Simulation summary

| Crystal | System | Theory | Smallest bonded Al–Al distance [Å] | Maximum Al–Al bond length [Å] | Bond length between surface Al and adsorbate O [Å] |
|---|---|---|---|---|---|
| bare Al(111) | surface Al atom (bonded to 6 Al, and to O of the adsorbate; 0.4 Å above the adsorbate-free surface's top heavy atom) beside intact adsorbed AlMe2(OiPr), coverage 0.91 per nm² | r2SCAN+rVV10 | 2.82 | 2.90 | 1.87 |